We ran r2SCAN+rVV10 on Sr2RhPdBi4 (space group Amm2) and found that its density is 8.79 g/cm³.